At the GGA-PBEsol level, PtCoCuAl2 in Cm shows an average DOS within approximately ±0.4 eV of the Fermi level of 0.669 states/eV per atom and a maximum phonon frequency at Γ (simulation cell) of 407.0 1/cm.
At the HSE level, BaSrBi10 in C2/m (+6.75% shear strain between [010] and [100]) shows an average DOS within approximately ±0.4 eV of the Fermi level of 0.446 states/eV per atom and a τ of 0.615 GPa.
According to rVV10, TaMn₂S₆ in C2/m has an average DOS within approximately ±0.4 eV of the Fermi level of 0.418 states/eV per atom, a spin polarisation near the Fermi level of -65.04 %, a G_VRH of 26.42 GPa, an E_VRH of 65.77 GPa, a largest single-site spin moment (m_max) of 2.532 μB and a Voigt-Reuss-Hill Poisson ratio ν_VRH of 0.245.
According to GGA-PBEsol, cobalt digermanide (CoGe₂) in Cmce (-1.5% biaxial strain in the (001) plane) has an average DOS within approximately ±0.4 eV of the Fermi level of 0.424 states/eV per atom, a total energy per atom referenced to zero strain of 5.812 meV/atom and an average in-plane stress (σ_xx + σ_yy)/2 (tensile > 0) of -4.545 GPa.
According to HSE12s, AlB2-type HfB2 in P6/mmm has an average DOS within approximately ±0.4 eV of the Fermi level of 0.084 states/eV per atom.
According to r2SCAN+SOC, Hf₆AuSn in Pm-3 has an average DOS within approximately ±0.4 eV of the Fermi level of 0.757 states/eV per atom.
According to vdW-DF3-opt2, ScHfP2 in C2/m has an average DOS within approximately ±0.4 eV of the Fermi level of 0.345 states/eV per atom.
At the SCAN level, Ba₂MgCd₃Sb₄ in C222 shows an average DOS within approximately ±0.4 eV of the Fermi level of 0.065 states/eV per atom.